{"formula": "(010)-oriented SnGe2STe2 surface", "sg": "Cm", "case": "4.2-Å-thick slab", "xc": "LDA", "remark": "doubtful: it includes the strain energy of another functional's geometry", "surface energy σ [J m⁻²]": 0.4}
{"formula": "(0001)-oriented Mg3Au surface", "sg": "P6_3/mmc", "case": "4.3-Å-thick slab", "xc": "LDA+SOC", "remark": "doubtful: it includes the strain energy of another functional's geometry", "surface energy σ [J m⁻²]": 1.0}
{"formula": "(100)-oriented CdMnTe2 surface", "sg": "Pmn2_1", "case": "9.2-Å-thick slab", "xc": "PBE", "remark": "not the ground state", "surface energy σ [J m⁻²]": 0.2}
{"formula": "Mg2ZnSi2", "sg": "P2/c", "case": "(001) surface, 10.0 Å film", "xc": "PBE+D4", "remark": "doubtful: it includes the strain energy of another functional's geometry", "surface energy σ [J m⁻²]": 0.9}
{"formula": "(001)-oriented PdSe2 surface", "sg": "Pa-3", "case": "6.3-Å-thick slab", "xc": "SevenNet-0 (machine-learned potential)", "surface energy σ [J m⁻²]": 0.0}
{"formula": "(100)-oriented ZrTiO4 surface", "sg": "C2/m", "case": "12.2-Å-thick slab", "xc": "SevenNet-l3i5 (machine-learned potential)", "surface energy σ [J m⁻²]": 0.8}
{"formula": "(010)-oriented Ca2GaSn surface", "sg": "Amm2", "case": "9.1-Å-thick slab", "xc": "PBEsol", "surface energy σ [J m⁻²]": 0.9}
{"formula": "Hg3Li", "sg": "P63/mmc", "case": "(0001) surface, 9.6 Å film", "xc": "PBEsol", "remark": "doubtful: it includes the strain energy of another functional's geometry", "surface energy σ [J m⁻²]": 0.6}
{"formula": "(11-20)-oriented Zr4CN3 surface", "sg": "R-3m", "case": "4.9-Å-thick slab", "xc": "PBE", "surface energy σ [J m⁻²]": 2.9}
{"formula": "(001)-oriented FeTi2S4 surface", "sg": "C2/m", "case": "15.0-Å-thick slab", "xc": "LDA", "remark": "doubtful", "surface energy σ [J m⁻²]": 1.9}
{"formula": "(100)-oriented PdNiGe2 surface", "sg": "Pmn2_1", "case": "7.0-Å-thick slab", "xc": "PBEsol", "surface energy σ [J m⁻²]": 1.5}
{"formula": "(001)-oriented face-centered cubic La surface", "case": "15.4-Å-thick slab", "xc": "PBEsol", "surface energy σ [J m⁻²]": 0.8}
{"formula": "(110)-oriented Al3PN2 surface", "sg": "Cmc2_1", "case": "5.0-Å-thick slab", "xc": "PBE", "surface energy σ [J m⁻²]": 1.2}
{"formula": "MgZnO2", "sg": "P4/mmm", "case": "(110) surface, 4.2 Å film", "xc": "PBEsol", "surface energy σ [J m⁻²]": 0.9}
{"formula": "Mn3Ge", "sg": "Pm-3m", "case": "(111) surface, 8.3 Å film", "xc": "PBE", "remark": "doubtful: it includes the strain energy of another functional's geometry", "surface energy σ [J m⁻²]": 1.8}
{"formula": "(100)-oriented TiMn2Sn surface", "sg": "Ama2", "case": "8.8-Å-thick slab", "xc": "PBEsol", "remark": "doubtful", "surface energy σ [J m⁻²]": 1.6}